Task: estimate the PBE+D3(BJ) result for a 2D sheet of Cd₂PCl (two layers, turned 180°, Cd over Cl) (remark: doubtful).
Answer: E_vac − E_F 4.53 eV

Task: estimate the LDA result for a 2D sheet of PbTl₂GeTe₂ (remark: doubtful).
Answer: E_vac − E_F 5.47 eV

Q: What does GGA-PBE give for a 2D sheet of HfSeTe (two layers, parallel, Te over Te) (remark: doubtful)?
A: The E_vac − E_F is 4.85 eV.

Task: estimate the rSCAN result for a 2D sheet of TaS₂ (two layers, turned 180°, S over Ta).
Answer: E_vac − E_F 6.13 eV

Q: What does LDA give for a 2D sheet of FeBr₂ (two layers, turned 180°, Br over a deeper Br)?
A: The E_vac − E_F is 5.26 eV.

Q: What does GGA-PBE give for a 2D sheet of NbS₂ (two layers, parallel, S over S)?
A: The E_vac − E_F is 6.22 eV.

Q: What does LDA give for a sheet of GeSb2STe3 (two layers, turned 180°, Te over Sb) (remark: doubtful: the k-mesh, or the interpolation on it, may be too coarse)?
A: The E_vac − E_F is 4.47 eV.

Q: What does GGA-PBE give for a 2D sheet of VTeSe (two layers, parallel, Se over Te) (remark: doubtful)?
A: The E_vac − E_F is 4.74 eV.

Task: estimate the rev-vdW-DF2 result for a sheet of B2CTe (two layers, parallel, B over Te) (remark: doubtful).
Answer: E_vac − E_F 3.19 eV

Q: What does rSCAN give for a sheet of ZrSeTe (two layers, turned 180°, Se over Te) (remark: doubtful)?
A: The E_vac − E_F is 5.08 eV.

Task: estimate the SCAN result for a 2D sheet of TaSe₂ (two layers, turned 180°, Se over Se).
Answer: E_vac − E_F 5.55 eV

Task: estimate the PBE+D3(BJ) result for a 2D sheet of VS₂ (two layers, turned 180°, S over V).
Answer: E_vac − E_F 5.96 eV

Q: What does rev-vdW-DF2 give for a sheet of IrO2 (two layers, parallel, O over a deeper O)?
A: The E_vac − E_F is 6.66 eV.

Task: estimate the PBE+D3(BJ) result for a 2D sheet of SnSeTe (two layers, parallel, Te over Sn) (remark: doubtful).
Answer: E_vac − E_F 5.38 eV

Task: estimate the WC result for a 2D sheet of C (two layers, parallel, C over C).
Answer: E_vac − E_F 4.57 eV

Task: estimate the PBE+D3(BJ) result for a 2D sheet of ZnAl₂S₄ (remark: doubtful).
Answer: E_vac − E_F 3.25 eV

Q: What does PBE+D3(BJ) give for a 2D sheet of InAlO₃ (two layers, turned 180°, O over O) (remark: doubtful)?
A: The E_vac − E_F is 7.94 eV.

Task: estimate the PBE+D3(BJ) result for a 2D sheet of In₂Te₃ (two layers, parallel, Te over a deeper Te).
Answer: E_vac − E_F 5.19 eV

Task: estimate the LDA result for a sheet of TlGaSeTe (two layers, turned 180°, Te over a hollow) (remark: doubtful).
Answer: E_vac − E_F 4.70 eV

Q: What does r²SCAN give for a sheet of GaSb (two layers, parallel, Sb over Ga)?
A: The E_vac − E_F is 4.45 eV.

Task: estimate the rev-vdW-DF2 result for a 2D sheet of TiSe₂ (two layers, parallel, Se over Se).
Answer: E_vac − E_F 5.52 eV

Task: estimate the r²SCAN result for a sheet of TiSSe (two layers, parallel, Se over S).
Answer: E_vac − E_F 5.61 eV

Q: What does r2SCAN+rVV10 give for a 2D sheet of GeBi₂SeTe₃ (two layers, parallel, Se over Te) (remark: doubtful)?
A: The E_vac − E_F is 4.07 eV.

Task: estimate the LDA result for a 2D sheet of GeSe₂ (two layers, parallel, Se over a deeper Se).
Answer: E_vac − E_F 5.79 eV

Q: What does LDA give for a sheet of CrPI (two layers, turned 180°, P over a hollow) (remark: doubtful)?
A: The E_vac − E_F is 4.33 eV.

Q: What does LDA give for a 2D sheet of YCl (two layers, turned 180°, Cl over Cl)?
A: The E_vac − E_F is 5.03 eV.

Task: estimate the rev-vdW-DF2 result for a 2D sheet of CoTe₂ (two layers, parallel, Te over Te).
Answer: E_vac − E_F 5.06 eV

Q: What does LDA give for a 2D sheet of B₂S₂Te?
A: The E_vac − E_F is 3.79 eV.

Q: What does LDA give for a 2D sheet of GeSb₂S₄ (two layers, turned 180°, S over Sb) (remark: doubtful)?
A: The E_vac − E_F is 5.01 eV.

Task: estimate the HSE result for a 2D sheet of ScSbSeTe₂ (two layers, turned 180°, Te over Se) (remark: doubtful: the step to a band edge, which was taken from another method's bands, may not hold here).
Answer: E_vac − E_F 6.09 eV

Q: What does PBE+D2 give for a sheet of ZrCl (two layers, parallel, Cl over Zr)?
A: The E_vac − E_F is 3.89 eV.

Q: What does PBE+D3 give for a 2D sheet of AuInSe₂ (two layers, parallel, Au over Se) (remark: doubtful)?
A: The E_vac − E_F is 4.18 eV.